Computed values

| crystal | system | functional | remark | result |
|---|---|---|---|---|
| amorphous MoO₃ surface bearing 4.1 OH groups per square nanometer, a model of the native oxide on Mo metal | reaction Mo(C6H6)2 → Mo(C6H6)* + C6H6, 1.46 nm² cell | r²SCAN+rVV10 | this method missed its lab check on barriers; a higher saddle may lie on the way; a lower path may exist; from a constrained structure, not a true saddle; its electronic state is in doubt; one patch of a glass that a learned potential made; other bonds change too; the path was followed in a higher electronic state | reaction barrier from the adsorbed state 1.31 eV |
| pristine Ru(0001) | reaction 2 SiC4H11O3* → SiC4H12O3* + C4H9 + SiHO3* at a full inhibitor layer of butyltrihydroxysilane (bound by Si(nBu)(OH)3 → SiC4H11O3* + ½ H2; 5.1 per nm²), 1.57 nm² cell | optB88-vdW//r²SCAN+rVV10 | r2SCAN+rVV10 missed its lab check on layers' densities and losses | activation energy barrier 2.63 eV |
| Si(100)-(2×1), with one NH2 and one H on each dimer, and every NH2 on the same side of the row | reaction N-H* + Hf(MeCp)2Me(OMe) → N-Hf(MeCp)2(OMe)* + CH4 (Hf(MeCp)2Me(OMe) = methoxo(methyl)bis(methylcyclopentadienyl)hafnium), 1.18 nm² cell | r²SCAN+rVV10 | this method missed its lab check on barriers; crowded by its periodic images | reaction barrier from the adsorbed state 1.11 eV |
| amorphous Si3N4 with 4.3 NH2 and 4.3 NH per nm², carrying the product of N-H* + CoCp2 → N-Co(C5H5)* + CpH | reaction Co(C5H5)* + H2 → CoH(C5H5)* + H* (with that H on an atom that held the fragment), 1.16 nm² cell | r²SCAN+rVV10 | not checked against measurements; a bond of the adsorbed molecule is much longer than in the gas; includes a rearrangement of the surface; its edge-sharing tetrahedra may be unusually reactive; one patch of a glass that a learned potential made; the precursor's own reaction is doubtful; the reference surface relaxed to a lower form; the slab has a lower form | reaction barrier from the adsorbed state 0.76 eV |